We ran mBEEF on an indium substitutional on magnesium in hexagonal Au2 Mg1 Y1 (P6_3/mmc, #194) (1/8 substitution) (remark: doubtful: it includes the strain energy of another functional's geometry) and found that its ΔE_sub is 0.22 eV.
We ran SCAN+rVV10 on a gallium substitutional on zinc in rhombohedral Mg5 Zn1 (R32, #155) (1/8 substitution) (remark: doubtful: it includes the strain energy of another functional's geometry) and found that its ΔE_sub is -0.23 eV.
We ran OFR2 on a cadmium substitutional on silver in triclinic Ag2 Mg13 (P-1, #2) (1/6 substitution) (remark: doubtful: it includes the strain energy of another functional's geometry) and found that its ΔE_sub is 0.26 eV.
When a gallium substitutional on cadmium (site 2 of 4) in trigonal Cd4 S3 Te3 Zn2 (P3m1, #156) (1/12 substitution) is calculated with MS0 (remark: doubtful: it includes the strain energy of another functional's geometry), the ΔE_sub is 1.14 eV.
We ran r2SCAN+rVV10 on a gallium substitutional on iridium in rhombohedral Ca4 Ir1 O6 (R-3c, #167) (1/4 substitution) and found that its ΔE_sub is -2.80 eV.
We ran HSE on a titanium substitutional on tantalum in monoclinic Au4 Ta1 (C2/m, #12) (1/6 substitution) (remark: doubtful: it includes the strain energy of another functional's geometry) and found that its ΔE_sub is -1.58 eV.
We ran HSE on O substituting for H (site 1 of 3) in FrRb4H5 (Immm) (1 in 15) and found that its ΔE_sub is -1.10 eV.
When Rh substituting for Zn in ilmenite-type ZnGeO3 (R-3) (1 in 8) is calculated with HSE (remark: doubtful: it includes the strain energy of another functional's geometry), the ΔE_sub is 2.95 eV.